First-principles data

Compound & Space group & Functional & Volume [Å³/atom] \\
\hline
PuCo$_3$ & R$\bar{3}$m, #166 & PET-OMat-S (machine-learned potential) & 13.7 \\